Simulation summary

Compound, Symmetry, System, Method, Remark, Result
bare Co(0001), -, "Cl atom (in Cl3OW; bonded to W, and to Co of the surface) of reacted WOCl4 (split into Cl3OW (on Co) and Cl (on Co)), coverage 1.19 per nm²", r²SCAN ΔSCF on r²SCAN+rVV10 geometries, "its lab check passed, but had no case like this; other products may be lower", "Cl 2p3/2 core-level binding energy (CLBE, Fermi-level reference, aligned to one measured peak) 198.73 eV"
InGaZnO4, P2/m, "Sn on Ga's site next to a vacancy of Zn, with its cations ordered, net spin 1 μB at charge +2 and 0 μB at charge +1", DD-r²SCAN, one charge is never the lowest (negative U); such values missed their lab check, "vertical PL energy, conduction band electron captured by the defect at q = +2 0.82 eV; Franck-Condon photoionization energy for electron release from charge +1 3.93 eV; photon energy of vertical emission on hole capture at charge +1, if radiative 0.16 eV; vertical photoionisation energy for hole release from charge state +2 3.26 eV"
amorphous HfO2 film with Ti3AlC(001) top and bottom electrodes, -, O atom (bonded to 4 Hf at 2.09 to 2.49 Å; 3.9 Å from the defect's centre; 4.2 Å into the amorphous HfO2 from the electrode's outer plane) at interstitial O (1.2 Å outside the electrode's outer plane) in a stack, PBEsol ΔSCF on r²SCAN geometries, atoms' shifts narrowly missed their lab check; one small model of the interface; includes a wider rearrangement of the stack; the stack's own moments are left out, O 1s chemical shift relative to the same atom in the absence of the defect 0.45 eV; initial-state component of the O 1s CLS vs. the same atom in the defect-free cell 0.46 eV; final-state contribution to the O 1s core-level shift relative to the same atom without the defect -0.01 eV
lone Mg adatom at a square-microfaceted A step on Ni(111), -, -, transition-state theory on RPBE, "the same calculation in r2SCAN+rVV10 missed its lab check on barriers; only a scale, as the barrier is under 3 kT", step-edge diffusion hop rate per path along the lower side of the step at 400 °C 2.4e+11 s⁻¹
substitutional Ti on the S site in freestanding 1T-HfS2 monolayer, -, -, dielectric-dependent range-separated hybrid r²SCAN, a further charge may be stable, upper limit of the stable charge-state range 2 e; minimum stable defect charge q_min -1 e
interstitial O near the interface of amorphous La2O3 on amorphous SiO2, -, "4.8 Å into the amorphous SiO2 from interface 2, bonded to 1 O + 1 Si at charge 0, bonded to 2 Si at charge -2", HSE06, one site in one model; one charge is only metastable; includes a wider rearrangement of the stack; the defect moves or rebonds away from this site; not converged with the cell's size; its depth differs with its charge; this method missed its lab check; includes rebonding, vertical CTL (-1 → -2) referenced to the VBM of a-La2O3 4.74 eV; relaxation energy after the vertical transition from charge -1 to -2 5.18 eV; configuration coordinate displacement ΔQ for the -1/-2 transition 26.4 amu^½ Å
"In-Ga-Zn oxide (amorphous, 3:1:2 metal atomic ratio)", -, "O atom (bonded to 2 In and 1 Ga; 3.22 Å from the defect) at an O vacancy holding two H (charge +2; as one H on metal and a hydroxyl; the missing O was bonded to 1 In and 2 Zn; nearest metals Zn at 1.9 Å, Zn at 2.0 Å, In at 2.1 Å, In at 3.3 Å and Ga at 3.4 Å)", r2SCAN, "not checked against measurements; a learned potential made the glass; without the cell's charged background, about 0.2 eV higher per unit of positive charge; with the core hole its sign may differ", O 1s XPS binding energy shift (initial-state approximation) referenced to the mean of all O sites in the defect-free film 0.12 eV; initial-state O 1s core-level shift (CLS) from the same atom's binding energy in the pristine structure 0.02 eV
"BCl3 adsorbed on GaN(0001), with three Cl for every four top Ga atoms", -, "coverage 0.95 per nm², intact", r²SCAN+rVV10, "not checked against measurements; distant slab atoms move, so it may depend on the cell's size; the slab has an unscreened polarization field", ΔE_ads (negative means binding) -0.31 eV
splitting of chemisorbed AlClI2 into adsorbed AlClI and an iodine adatom on Al-terminated NiAl(100), -, -, r²SCAN+rVV10//rev-vdW-DF2, this method puts whole depositions too far uphill, reaction energy with each species adsorbed separately -0.18 eV
O vacancy near the interface in Al2O3/SiO2/Si(001), -, "1.4 Å into the amorphous SiO2 from interface 4, the lower (001) face of Si against SiO2, at a site bonded to 2 Si", HISS, one site in one model; a metastable level in HSE06; includes a wider rearrangement of the stack; the same calculation in HSE06 missed its lab check, "ε(+2/+1) − E_VBM, Si 0.37 eV"
hcp Ru (11-21)[1-100] symmetrical tilt grain boundary containing Mg, -, 1.19 solute atoms per nm², RPBE, the same calculation in r2SCAN missed its lab check, "minimum segregation energy over all sites, relative to the most stable bulk Ru site (negative if bound) -0.56 eV"
orthorhombic HfO2, #29, "Ti–F defect pair (TiHf–FO), charge +2, spin 1/2, on the O site with 3 Hf at a mean 2.10 Å, about C1 symmetry, nucleus: O with 3 Hf at 2.05 to 2.17 Å, 2.78 Å from the atom with the most spin", HSE06, the electron may be partly the host's own, smallest-magnitude principal value of the ¹⁷O hyperfine tensor 0.32 MHz; ¹⁷O principal hyperfine coupling constant (middle by magnitude) 0.48 MHz; ¹⁷O HFC principal value Aii (greatest in magnitude) -13.1 MHz; core correction A1c to the ¹⁷O Fermi-contact hyperfine coupling 3.67 MHz
reaction of RhCl(PF3)2 with SiH2Cl2 to form Rh(SiHCl2)(PF3)2 and HCl in the gas phase, -, -, ωB97M-V//ωB97X-D3(BJ), not checked against measurements; an atom bridges the metal and another atom in the product, enthalpy of reaction at 298 K 1.0 kJ mol⁻¹; free enthalpy of reaction ΔrG at 100 °C and 1 bar 8.8 kJ mol⁻¹; free enthalpy of reaction ΔrG at 200 °C and 1 bar 11.4 kJ mol⁻¹; free enthalpy of reaction ΔrG at 300 °C and 1 bar 13.9 kJ mol⁻¹; free enthalpy of reaction ΔrG at 400 °C and 1 bar 16.3 kJ mol⁻¹
AlN, -, "Ge–C defect pair (GeAl–CN), charge -1, spin 1/2, about Cs symmetry, nucleus: N with 3 Al at 1.85 to 1.87 Å and 1 Ge at 2.02 Å, 2.02 Å from the atom with the most spin, mean of 2 alike", PBEsol on HSE06 geometries, this charge is never the stable one, ¹⁴N isotropic hyperfine coupling constant 63.7 MHz; ¹⁴N anisotropic hyperfine constant b (A∥ = a + 2b) 5.04 MHz; ¹⁴N NQCC 1.37 MHz; net unpaired spin inside the atomic Voronoi polyhedron 0.123 electrons
the reaction CH3CH(CH3)OH* → CH3CH(CH2)OH* + H* on Ir(111) precovered with 1.9 hfac per nm², -, "1.61 nm² cell, hfac: hexafluoroacetylacetonate", harmonic transition-state theory on rev-vdW-DF2, "this method missed its lab check on clean surfaces' barriers; may be too fast, as any rise to the separated fragments isn't counted", "log10(k1/s⁻¹), forward step, T = 200 °C 7.4; log10(k1/s⁻¹), forward step, T = 300 °C 8.3; log10(k1/s⁻¹), forward step, T = 400 °C 9.0"
tetragonal Ti2N, #136, "S bound to the N vacancy, S next to 6 Ti, including the vacancy's formation, S taken from S2 gas, removed N referred to the pure element", PBEsol on rescaled r²SCAN geometries, not checked against measurements, energy of solution ΔE_sol (ZPE not included) 1.67 eV; E_sol incl. r2SCAN ZPE 1.73 eV
"In-Ga-Zn oxide (amorphous, 2:1:2 metal atomic ratio)", -, "In atom (bonded to 5 O; to 4 O without the defect; 2.66 Å from the defect) at interstitial H (charge +1; as a hydroxyl; nearest metals Zn at 2.4 Å, In at 2.7 Å, In at 2.7 Å, In at 2.8 Å and Zn at 2.9 Å)", HSE06 on r²SCAN geometries, "such values missed their lab check, which had only other elements; a learned potential made the glass", ¹¹⁵In quadrupole coupling C_Q (eQV_zz/h) 93 MHz
(0001) face of beta-Si3N4 carrying 6.0 NH2 sites and 6.0 NH sites per nm², -, "loss peak (mostly the antisymmetric N-H stretch of weakly hydrogen-bonded NH2 bonded to Si) in the infrared difference spectrum (after less before, reacting groups only, field normal to the surface, 20 cm-1 line width) of the step N-H* + HfI4 → N-HfI3* + HI, 1.5 nm² cell", r²SCAN+rVV10, not checked against measurements; the product may have lower forms, "infrared (IR) absorption intensity lost per simulation cell, as for one line of the same height 25 km/mol"
"initially bare hexagonal La2O3(0001), after replacing 3.3 O per nm² by 2 F each", -, "reaction O(surface) + 2 HF(g) → 2 F(surface) + H2O(g), 1.20 nm² cell", RPBE//r²SCAN+rVV10, "not checked against measurements; a rebuilt layer, which a real surface needn't reach", mean differential reaction energy over the range from zero to this coverage -2.99 eV; ΔEr averaged over the coverage interval starting at 1.7 nm⁻² and ending at this coverage -3.86 eV
reaction of BBrF2 with HF to form BF3 and HBr in the gas phase, -, -, transition-state theory with Eckart tunneling on PW6B95-D3(BJ)//ωB97X-D3(BJ), the same calculation in ωB97M-V missed its lab check on rates, log10(k∞/cm³ molecule⁻¹ s⁻¹) at 100 °C -18.5; log10(k∞/cm³ molecule⁻¹ s⁻¹) at 200 °C -17.4; log10(k∞/cm³ molecule⁻¹ s⁻¹) at 300 °C -16.6; log10(k∞/cm³ molecule⁻¹ s⁻¹) at 400 °C -16.0
Ga vacancy near the HfO2/GaN(0001) interface, -, "4.2 Å into the GaN from interface 2, the N face, (000-1), of GaN against HfO2, at a site bonded to 4 N", TASK, one site in one model; a metastable level in HSE06; the defect moves or rebonds away from this site; includes a wider rearrangement of the stack; the same calculation in HSE06 missed its lab check, thermodynamic charge transition level ε(+3/+2) referenced to the GaN valence band maximum 1.54 eV; thermodynamic charge transition level ε(+3/0) referenced to the GaN valence band maximum 0.72 eV
Ga-Zn-O in the amorphous phase (Ga:Zn at. ratio 1:2), -, "Ga atom (bonded to 4 O; 3.41 Å from the defect) at an O vacancy (charge 0; the missing O was bonded to 1 Ga and 2 Zn; nearest metals Zn at 1.3 Å, Ga at 1.6 Å, Zn at 2.2 Å, Zn at 3.4 Å and Ga at 3.4 Å)", HSE06 on r²SCAN geometries, such values missed their lab check; a learned potential made the glass, ⁷¹Ga quadrupolar coupling constant C_Q -11.2 MHz
adsorbed Mo monomer at a type-B step (triangular microfacet) on Pd(111), -, -, transition-state theory on PBEsol, "the same calculation in r2SCAN+rVV10 missed its lab check on barriers; the adatom is metastable, as it's lower once it enters or rearranges the surface; a lower route may have been missed; the program warned about an electronic state; functionals disagree on its spin", hopping rate per path for step descent at 25 °C 7.6e-08 s⁻¹; hopping rate per path for step descent at 100 °C 0.00075 s⁻¹; hopping rate per path for step descent at 250 °C 27 s⁻¹; hopping rate per path for step descent at 400 °C 9100 s⁻¹
"aqueous conversion of [Sn(C3H4N2)2(H2O)2]²⁺ (distorted seesaw, singlet, ligand bound by 2 ring N, protonated at ring N ×2) to [Sn(C3H4N2)2(H2O)]²⁺ (trigonal pyramidal, singlet, ligand bound by 2 ring N, protonated at ring N ×2)", -, "balanced by liquid water; ligand, in any protonation state: imidazole", r²SCAN-D4/SMD//B3LYP-D4 with no outer waters, not checked against measurements, ΔG° at 25 °C 7.4 kJ mol⁻¹
[Ge(C2H5NO2)(OH)(H2O)]⁺ cation in water, -, "trigonal pyramidal, singlet, ligand bound by 1 carboxyl O, protonated at amine N; ligand, in any protonation state: glycinate", B3LYP-D4/C-PCM with no outer waters, -, O–H bond length of the H with the most positive partial charge 0.974 angstrom; ZPE correction 318.3 kJ mol⁻¹; coordination number of the Ge center 3
La in place of Hf paired with a vacancy of O at the 180° domain wall on (110) in polar orthorhombic (Pca21) Hf0.5Zr0.5O2, -, "with the tetragonal pattern reversed and the polar layers in register, cations ordered in planes that alternate along c, charge +1, defect at (0, 0, 0) and (0.25, -0.25, -0.25) of the non-polar parent's cell, 3-fold O site, one defect per 74 Å² of wall, wall moving with oxygen crossing the cation plane", LDA on r²SCAN+rVV10 geometries, not checked against measurements; depends on the cell's width, energy barrier for moving the defect-free domain wall over the same wall area 0.257 eV
In-Zn-O in the amorphous phase (In:Zn at. ratio 1:2), -, "O atom (neighbours Zn at 1.98 Å (which has 4 O), In at 2.06 Å (5 O), In at 2.10 Å (5 O); 2.53 Å from the defect) at an O vacancy (charge 0; the missing O was bonded to 2 In and 2 Zn; nearest metals In at 2.0 Å, Zn at 2.0 Å, Zn at 2.1 Å, In at 2.4 Å and Zn at 3.4 Å), 1 eV broadening, energy scale calibrated to ZnO's measured peak", r²SCAN with half a core hole, such values missed their lab check; a learned potential made the glass; it may ionize in a larger cell, "O K-edge XANES onset energy at σ = 0.25 Mb 530.71 eV; normalized first moment of the O K-edge XAS spectrum over 528–548 eV 538.09 eV; E_peak (O K-edge XAS, peak 1 of 3) 533.0 eV; photon energy of O K-edge absorption peak 2 of 3 537.0 eV; E_peak (O K-edge absorption, peak 3 of 3) 542.1 eV"
gaseous MoCp2Cl2, -, name: dichlorobis(cyclopentadienyl)molybdenum, G0W0@ωB97X-D3(BJ)//ωB97X-D3(BJ), not checked against measurements, "negative of the energy of occupied level 7 relative to vacuum, counted from the highest, degenerate levels grouped 10.6 eV; negative of the energy of occupied level 8 relative to vacuum, counted from the highest, degenerate levels grouped 10.7 eV; negative of the energy of occupied level 9 relative to vacuum, counted from the highest, degenerate levels grouped 11.1 eV; negative of the energy of occupied level 10 relative to vacuum, counted from the highest, degenerate levels grouped 11.1 eV; negative of the energy of occupied level 11 relative to vacuum, counted from the highest, degenerate levels grouped 13.2 eV; negative of the energy of occupied level 12 relative to vacuum, counted from the highest, degenerate levels grouped 13.8 eV"
oxygen at an interstitial site near the junction of orthorhombic-phase Hf0.5Zr0.5O2(100) and amorphous SiO2, -, "0.8 Å into the amorphous SiO2 from interface 2, bonded to 1 O + 1 Si at charge +2, bonded to 1 Hf + 2 Si at charge -2, Fermi level at the VBM of orthorhombic Hf0.5Zr0.5O2, against O2 molecules", HISS, one site in one model; not checked against measurements, defect formation energy in charge state +1 -1.51 eV; defect formation energy in charge state 0 0.51 eV; defect formation energy in charge state -1 4.55 eV
reaction Cu(P(CH3)3)(acac)* → Cu(CH3C(O)CHC(CH2)O)(P(CH3)3)* + H* on Al/Cu-terminated η2-CuAl(001) (axes b < c < a), -, acac: acetylacetonate, harmonic transition-state theory on r²SCAN+rVV10//rev-vdW-DF2, the same calculation in rev-vdW-DF2 missed its lab check on barriers, "log10(k1/s⁻¹), forward step, T = 200 °C 5.3; log10(k1/s⁻¹), forward step, T = 300 °C 6.4; log10(k1/s⁻¹), forward step, T = 400 °C 7.2; log10 of the reactive sticking coefficient at 300 °C 0.0"
cubic Y2O3, -, "N–N defect pair (NO–NO), charge +1, spin 1/2, about C2 symmetry, nucleus: O with 4 Y at 2.23 to 2.35 Å, 3.52 Å from the atom with the most spin, mean of 2 alike", DD-PBE0 on HSE06 geometries, -, ¹⁷O isotropic hyperfine coupling constant -0.26 MHz; anisotropic ¹⁷O hyperfine coupling constant b (A∥ = a + 2b) -0.26 MHz; CQ(¹⁷O) 0.79 MHz; net unpaired spin inside the atomic Voronoi polyhedron 0.002 electrons
"initially adsorbate-free monoclinic ZrO2(001) (restructured, HBr uptake of 11.2 molecules nm⁻²)", -, "reaction HBr(g) → HBr(surface, split or whole), 1.07 nm² cell", RPBE//r²SCAN+rVV10, "not checked against measurements; a rebuilt layer, which a real surface needn't reach", mean differential reaction energy over the range from zero to this coverage -0.57 eV; ΔEr averaged over the coverage interval starting at 8.4 nm⁻² and ending at this coverage -0.50 eV